First-principles data

calcium strontium niobium oxide (Ca3SrNb2O9) (P-3m1, No. 164) | r2SCAN+D3(BJ) | maximum phonon frequency at Γ (simulation cell): 893.6 cm^-1